* CrTa3(PO4)6 (space group R3): r2SCAN+U shifted to the HSE06 gap refractive index n (λ → ∞) 1.72, electronic part of the relative permittivity (εel) 2.95, refractive index at 589 nm 1.75, long-wavelength refractive-index anisotropy 0.008, birefringence (λ = 589 nm) 0.009, reciprocal dispersive power 37
* SeO2 (space group P42/mbc): r2SCAN+rVV10 shifted to the HSE06 gap refractive index n (λ → ∞) 1.98, electronic part of the relative permittivity (εel) 3.93, refractive index at 589 nm 2.03, long-wavelength refractive-index anisotropy 0.093, birefringence (λ = 589 nm) 0.104, reciprocal dispersive power 30 [experimental value: refractive index 1.76 (at 589 nm), size of the birefringence 0.03 (at 589 nm)]
* FeVSe2 (space group P21/c, no. 14): r2SCAN+rVV10 shifted to the HSE06 gap refractive index n (λ → ∞) 3.56, electronic part of the relative permittivity (εel) 12.6, refractive index at 589 nm 3.79, long-wavelength refractive-index anisotropy 1.061, birefringence (λ = 589 nm) 0.879, direct absorption onset at α = 1 μm⁻¹ 1.00 eV
* Fr2NpS3 (space group C2/c): r2SCAN+rVV10 shifted to the HSE06 gap refractive index n (λ → ∞) 2.09, electronic part of the relative permittivity (εel) 4.39, refractive index at 589 nm 2.37, long-wavelength refractive-index anisotropy 0.262, birefringence (λ = 589 nm) 0.757, direct absorption onset at α = 1 μm⁻¹ 2.33 eV
* SrPt(BO3)2 (space group R-3, no. 148): r2SCAN shifted to the HSE06 gap refractive index n (λ → ∞) 1.97, electronic part of the relative permittivity (εel) 3.90, refractive index at 589 nm 2.03, long-wavelength refractive-index anisotropy 0.187, birefringence (λ = 589 nm) 0.219, reciprocal dispersive power 23
* AmCl5 (space group P-1, no. 2): r2SCAN+rVV10 shifted to the HSE06 gap refractive index n (λ → ∞) 1.95, electronic part of the relative permittivity (εel) 3.81, refractive index at 589 nm 2.04, long-wavelength refractive-index anisotropy 0.444, birefringence (λ = 589 nm) 0.521, direct absorption onset at α = 1 μm⁻¹ 2.81 eV
* Li2Sc2ZrSe6 (space group C2/m, no. 12): r2SCAN shifted to the HSE06 gap refractive index n (λ → ∞) 2.75, electronic part of the relative permittivity (εel) 7.55, refractive index at 589 nm 3.18, long-wavelength refractive-index anisotropy 0.300, birefringence (λ = 589 nm) 0.560, direct absorption onset at α = 1 μm⁻¹ 2.44 eV
* RbKTeF6 (space group P3, no. 143): r2SCAN shifted to the HSE06 gap refractive index n (λ → ∞) 1.57, electronic part of the relative permittivity (εel) 2.45, refractive index at 589 nm 1.58, long-wavelength refractive-index anisotropy 0.072, birefringence (λ = 589 nm) 0.078, reciprocal dispersive power 44